First-principles data

formula  case  theory  remark  result
Si(CH₃)F₂–OSiH₃ + HF₂⁻(aq) (Si–O cleavage, low-k SiCOH cluster model)  3 extra explicit H2O, [etchant] = 1 M, associative pathway  LC-ωPBE-D3(BJ)/SMD//B3LYP-D4  this method missed its lab check; the vibrations don't confirm a saddle  Gibbs energy barrier at 25 °C (largest rise from the reactants or any minimum reached first) 60.3 kJ/mol; log10 of the Eyring rate per bond in s⁻¹ (25 °C, 1 mol/L of etchant) 2.2
α-cristobalite SiO2(101) with 4.9 single silanols per nm²  band of the torsion of OH bonded to Si (the lower in wavenumber of 2 such; one mode per cell) at the reacting site after the step O-Ru(C5H5)(CO)2* + H2O → O-Ru(OH)(CO)2* + CpH (earlier: RuCpEt(CO)2 binds at O-H and loses Et as C2H6), 1.6 nm² cell  r2SCAN+rVV10  the product may have lower forms; less sure, as it couples to atoms that were held  share of the named motion in the band 72 %